Calculated properties

Hf₄Pd (I4/mmm) / r2SCAN meta-GGA / electronic density of states near the Fermi level (within about 0.2 eV): 0.932 states/eV per atom
Ga₄SeTe₅ (R3̄m) / optB88-vdW / electronic density of states near the Fermi level (within about 0.2 eV): 0.482 states/eV per atom
Au₃Pd₂ (Immm) / LDA (VWN) / electronic density of states near the Fermi level (within about 0.2 eV): 0.423 states/eV per atom
TaWN₂ (Cmc2₁) / AM05 / electronic density of states near the Fermi level (within about 0.2 eV): 0.405 states/eV per atom
BaMgAgGe₂ (I4̄m2) / HSE06 hybrid DFT / electronic density of states near the Fermi level (within about 0.2 eV): 0.226 states/eV per atom
Tl₄SbPBi₂ (I4̄) / AM05 / electronic density of states near the Fermi level (within about 0.2 eV): 0.177 states/eV per atom
MnRu₂Bi (Fm3̄m), at the lattice parameters of MnRu₂Sb / HSE06 hybrid DFT / electronic density of states near the Fermi level (within about 0.2 eV): 0.293 states/eV per atom / spin polarization P close to the Fermi level: 57.25 % / highest spin moment of any atom: 4.143 Bohr magnetons
TaNbPt₂ (C2/m), biaxially strained by +2.4% in the (001) plane / HSE06 hybrid DFT / electronic density of states near the Fermi level (within about 0.2 eV): 0.624 states/eV per atom / strain energy: 27.08 meV per atom / half-trace of the in-plane stress tensor (compression negative): 10.65 GPa
TiVMo₂O₆ (R3) / DFT (PBEsol) (remark: doubtful: it relaxed to a cell whose proportions differ from the given one's by over 8%) / electronic density of states near the Fermi level (within about 0.2 eV): 0.516 states/eV per atom / spin polarization P close to the Fermi level: -41.43 % / highest spin moment of any atom: 0.887 Bohr magnetons
CuNb₂Sb₃ (P4̄m2), +1.5% strain applied along the [001] axis / MN12-SX / electronic density of states near the Fermi level (within about 0.2 eV): 0.398 states/eV per atom
Ge₃Si₂C (I4̄m2), biaxially strained by +0.5% in the (001) plane / DFT-LDA / electronic density of states near the Fermi level (within about 0.2 eV): 0.039 states/eV per atom
RhPt₅ (C2/m) / DFT (PBEsol) / electronic density of states near the Fermi level (within about 0.2 eV): 1.816 states/eV per atom
In₄NAs₃ (Amm2), at the lattice parameters of In₄NP₃ / HLE17 / electronic density of states near the Fermi level (within about 0.2 eV): 0.114 states/eV per atom
SrLaCo₂N₂ (P4̄m2) / HSE06 hybrid DFT (remark: doubtful: a missing or small moment may come from starting with too little spin, or none) / electronic density of states near the Fermi level (within about 0.2 eV): 0.311 states/eV per atom / Hill-averaged shear modulus GH: 54.36 GPa / modulus of elasticity (Hill average): 142.7 GPa / c11: 309.4 GPa / c12: 44.67 GPa / c13: 65.30 GPa
CsCo₂P₂ (I4/mmm), -0.8% strain applied along the [001] axis / GAM / electronic density of states near the Fermi level (within about 0.2 eV): 0.657 states/eV per atom / strain energy: 0.299 meV per atom / applied uniaxial stress (σ > 0 for tension): -0.562 GPa
NbTiN₂ (Pmc2₁), at the lattice parameters of NbMoN₂ / DFT-LDA / electronic density of states near the Fermi level (within about 0.2 eV): 0.626 states/eV per atom